DFT results

At the DFT (PBEsol) level, CaInAsO [P6<sub>3</sub>mc] (remark: doubtful: two programs disagree under PBEsol) shows a mean clamped-ion dielectric constant of 8.351 and a long-wavelength refractive index n<sub>∞</sub> averaged over polarisation directions of 2.890. At the DFT (PBEsol) level, Ba<sub>5</sub>P<sub>4</sub> [Cmce] (biaxially strained by -1.5% in the (001) plane) (remark: doubtful) shows a mean clamped-ion dielectric constant of 10.53 and a long-wavelength refractive index n<sub>∞</sub> averaged over polarisation directions of 3.245.